Simulation summary

Compound; Symmetry; Case; Method; Theoretical energy band gap [eV]
V₂Cr₃; I4/mmm, No. 139; -2% biaxial strain parallel to (001); r2SCAN; 0.0
PtZn8; I4/mmm; -1% biaxial strain in the (001) plane; PBEsol; 0.0